Calculated properties

formula & space group & functional & energy of formation [eV per atom] \\
\hline
Ti2TaNbC2 & P3m1 & PET-OMat-S (machine-learned potential) & -0.60 \\